Simulation summary

rigid-ion Morse (force field) run on Ba2ZrSnO6 [Fm-3m], ε_[111] = +0.75%, uniaxial finished: volume = 14.4 Å³/atom